| Formula | Symmetry | Case | Method | E_strain [meV per atom] | Mean in-plane stress (negative in compression) [GPa] |
|---|---|---|---|---|---|
| antiperovskite Ca3SnO | Pm-3m | +1.5% biaxial strain in the (111) plane | optB88-vdW | 4.123 | 2.039 |
| SrMoF6 | P312 | -0.8% biaxial strain in the (11-20) plane | PET-OMat-S (machine-learned potential) | 0.201 | -0.231 |